Calculated properties

SiO2 (amorphous, surface OH: 4.1 nm⁻²), band of the rock of CH3 bonded to Si (mixed with the antisymmetric Si-C stretch of CH3 bonded to Si; the 3rd highest in wavenumber of 3 such; one mode per cell) at the reacting site after the step O-H* + SiMe3(NEt2) → O-SiMe2(NEt2)* + CH4, supercell cross-section 1.5 nm²
functional: r²SCAN+rVV10
remark: not checked against measurements; one small patch, and a learned potential made the glass; the product may have lower forms
IIR per cell (E ⊥ surface): 0.9 km/mol